Simulation summary

ordered AlAs0.75Sb0.25 (No. 25) was studied in r2SCAN meta-GGA (remark: doubtful), where its hole mass (harmonic mean over directions) equals 0.361 m_e. CaZn2PBr3 (No. 6) was studied in optPBE-vdW (remark: doubtful: it relaxed to a cell whose proportions differ from the given one's by over 8%), where its hole mass (harmonic mean over directions) equals 0.490 m_e. Mg4S2SeTe (No. 8) was studied in r2SCAN meta-GGA (remark: doubtful), where its hole mass (harmonic mean over directions) equals 0.664 m_e. Ba2ZrMnO6 (No. 225) was studied in vdW-DF (remark: not the ground state), where its hole mass (harmonic mean over directions) equals 3.479 m_e and its largest spin moment on one atom equals 2.660 μB. Within WC, Rb2Zn2PAs (No. 187) is found to have a hole mass (harmonic mean over directions) of 0.113 m_e. Hg6SeSTe4 (No. 5) was studied in vdW-DF3-opt2, where its hole mass (harmonic mean over directions) equals 0.765 m_e. BaSnWO6 (No. 149) was studied in MS1 (remark: doubtful), where its hole mass (harmonic mean over directions) equals 2.130 m_e. Within r2SCAN meta-GGA, ordered AlAs0.5Sb0.5 (No. 122) is found to have a hole mass (harmonic mean over directions) of 0.274 m_e.